Computed values

formula  symmetry  system  method  remark  result
amorphous In-Zn mixed oxide with a molar In-to-Zn ratio of 5:1  -  Zn atom (bonded to 4 O; 3.74 Å from the defect) at an O vacancy (charge 0; the missing O was bonded to 3 In; nearest metals In at 1.6 Å, In at 1.9 Å, In at 2.1 Å, In at 3.6 Å and In at 3.6 Å)  LAK on r2SCAN geometries  such values missed their lab check; a learned potential made the glass  C_Q(⁶⁷Zn) -25.4 MHz
cleavage of the Si–O bond by aqueous OH⁻ in the SiF3-OSi(OH)3 cluster model of SiO2  -  1 further explicit water, etchant at 1 mol/L, associative path  ωB97M-V/C-PCM//B3LYP-D4  this method missed its lab check; with so few waters the separated reactants lie too high, so the etchant seems too reactive  Gibbs free energy of the product complex relative to the separated reactants at 25 °C -127.3 kJ mol⁻¹
SiHCl3 on Ni/Si-terminated NiSi(111) with 6.9 preadsorbed Cl atoms/nm²  -  1.16 nm² cell  rev-vdW-DF2  this method missed its lab check on clean surfaces  chemisorption or physisorption energy (negative if bound) -0.38 eV; weakening of adsorption relative to the clean surface (positive if weaker) 0.03 eV
cubic Mo (molybdenum)  Im-3m, #229  cleavage fracture on a (100) plane decorated with Re_Mo substitutional defects, 2.52 Re per nm² or 1 per 4 primitive cells of the plane, neutral cell, cut between atomic planes 1.58 Å apart  PBEsol on rescaled r2SCAN geometries  not checked against measurements; may be of another magnetic state  change in the work of rigid separation from the pure host value, per rhenium atom 0.12 eV; ideal cleavage strength (rigid separation, estimated at the opening where the r2SCAN stress peaks) 42.9 GPa; peak traction change Δσ_max/σ_max,0 relative to the pure crystal (estimated at the r²SCAN peak opening) 1.7 %
ordered Hf0.5Zr0.5O2  Pc, #7  La_{Zr} center, net spin 3 μB at charge +2 and 2 μB at charge +1  DD-r2SCAN  the same atoms are lower as another defect; the spin is unsure; from an extrapolated curve; such values missed their lab check  E_rel (q = +2, from the q = +1 geometry) 1.19 eV; Huang–Rhys factor in charge state +2, starting from the geometry of charge state +1 38
amorphous multicomponent oxide with In, Ga and Zn cations in a mole ratio of 2:3:1  -  O atom (bonded to 1 In and 2 Ga at 1.82 to 2.17 Å), defect-free, quenched sample 6  r2SCAN  such values missed their lab check; a learned potential made the glass  ¹⁷O QCC (C_Q) 4.94 MHz; EFG asymmetry parameter η 0.25
SiH3Cl adsorbed on Ru/Si-terminated CsCl-type RuSi(110) precovered with 3.1 PF3 per nm²  -  0.97 nm² cell  optB88-vdW//rev-vdW-DF2  the same calculation in rev-vdW-DF2 missed its lab check on clean surfaces; it may split as it lands; an adsorbed state may be short-lived  weakening of adsorption relative to the clean surface (positive if weaker) 0.31 eV
silicon-containing Σ = 5 (001) twist boundary in face-centred cubic Al  -  substituting for Al, 2.51 solute atoms per nm²  LAK + Landauer transport  the same calculation in r2SCAN missed its lab check on pure metals' clean boundaries; the solute changed the boundary's structure; may not be converged  ΔγGB (specific resistance change from the clean GB) 0.013 fΩ m²; specific resistance 0.316 fΩ m²; ⟨R⟩, average electron reflection probability 31.2 %; Landauer conductance per unit area 0.9889 ×10¹⁵ S/m²
bare a-Al2O3 surface  -  surface O atom (bonded to 2 Al; 3.7 Å below the adsorbate-free surface's top heavy atom) beside reacted MeOH (split into CH3O (on Al) and H (on O)), coverage 0.90 per nm²  r2SCAN ΔSCF on r2SCAN+rVV10 geometries  one small patch, and a learned potential made the glass; other products may be lower  O 1s core ionization energy (relative to the vacuum level of the surface with no adsorbate, calibrated using one experimental peak) 535.54 eV; O 1s core-level shift with respect to the substrate line -1.33 eV; O 1s XPS shift due to initial-state effects, measured from the substrate's own peak -1.27 eV; core-hole screening contribution to the O 1s BE shift relative to the substrate signal -0.06 eV
V_O with added H near the a-La2O3/a-SiO2 interface  -  2.4 Å into the amorphous La2O3 from interface 1  HSE06  one site in one model  total spin moment in charge state 0 1 μ_B; minimum bond length at the H atom (H–La bond), charge state 0 2.587 Å; IAO charge of the H atom, charge state 0 -0.37 e; Hirshfeld spin population of the most spin-polarized atom, La, charge state 0 0.19 μ_B
clean Cu(111) surface  -  S atom (bonded to 2 C, and to 2 Cu of the surface) of intact adsorbed Et2S, coverage 1.14 per nm²  PBEsol ΔSCF on r2SCAN+rVV10 geometries  its lab check passed, but had no case like this  S 2p3/2 core-level binding energy relative to EF (calibrated against one experimental peak) 163.68 eV
interstitial Pd in amorphous Zr41Si11N48  -  relaxed from the largest voids, mean over sites  r2SCAN  not checked against measurements; a learned potential made the glass  incorporation energy with respect to bulk Pd -0.18 eV